Calculated properties

Crystal & System & Functional & Remark & ¹¹⁵In isotropic hyperfine coupling constant [MHz] & Principal ¹¹⁵In hyperfine coupling constant of least magnitude [MHz] & ¹¹⁵In hyperfine coupling tensor principal component (intermediate in magnitude) [MHz] & ¹¹⁵In hyperfine coupling tensor principal component (largest in magnitude) [MHz] \\
\hline
amorphous InGaZnO4 (cooled at 3 K/ps) & In atom (neighbours O at 2.05, 2.16, 2.18, 2.27 and 2.32 Å; H at 2.02 Å; nearest metal Ga at 3.06 Å; 2.02 Å from the defect) at interstitial H (charge 0; as H on metal; nearest metals In at 2.0 Å, Ga at 2.1 Å, Ga at 2.7 Å, Ga at 2.7 Å and In at 2.8 Å) & HSE06 on r2SCAN geometries & a learned potential made the glass; the structure isn't a minimum in HSE06; this method's Ga and In couplings were 30 to 70% too small in two measured radicals; the isotropic part lacks core polarization; this form is never the stable one in HSE06 & -210 & -173 & -227 & -231 \\
a-In-Zn-O (cation ratio In:Zn = 1:2) & In atom (neighbours O at 2.08, 2.12, 2.18 and 2.27 Å; nearest metal Zn at 2.93 Å; 2.02 Å from the defect) with the most spin in its sphere at an O vacancy (charge +1; the missing O was bonded to 1 In and 2 Zn; nearest metals Zn at 1.9 Å, In at 2.0 Å, Zn at 2.9 Å, Zn at 3.3 Å and Zn at 3.4 Å) & r2SCAN & not checked against measurements; a learned potential made the glass; it may ionize in a larger cell; this method's Ga and In couplings were 30 to 70% too small in two measured radicals; the isotropic part lacks core polarization; this form is never the stable one in HSE06 & 2479 & 2425 & 2430 & 2583 \\
amorphous In-Ga-Zn oxide (In:Ga:Zn = 4:2:3) & In atom (neighbours O at 2.07, 2.07, 2.10 and 2.16 Å; nearest metal In at 3.09 Å; 2.15 Å from the defect) at an O vacancy (charge +1; the missing O was bonded to 2 In and 1 Zn; nearest metals In at 2.0 Å, Zn at 2.1 Å, In at 2.2 Å, Ga at 3.5 Å and In at 3.5 Å) & r2SCAN & not checked against measurements; a learned potential made the glass; it may ionize in a larger cell; this method's Ga and In couplings were 30 to 70% too small in two measured radicals; the isotropic part lacks core polarization; this form is never the stable one in HSE06 & 1094 & 1069 & 1072 & 1141 \\
amorphous indium gallium zinc oxide with an atomic ratio of In:Ga:Zn = 3:2:1 & In atom (neighbours O at 2.05, 2.07, 2.11, 2.18, 2.58 and 2.58 Å; nearest metal In at 3.32 Å; 3.31 Å from the defect) at interstitial H (charge 0; as H on metal; nearest metals Zn at 1.7 Å, Zn at 2.3 Å, Ga at 2.9 Å, Ga at 3.2 Å and Ga at 3.3 Å) & r2SCAN & a learned potential made the glass; the structure isn't a minimum in HSE06; this method's Ga and In couplings were 30 to 70% too small in two measured radicals; the isotropic part lacks core polarization; this form is never the stable one in HSE06 & -19.4 & -18.8 & -19.2 & -20.2 \\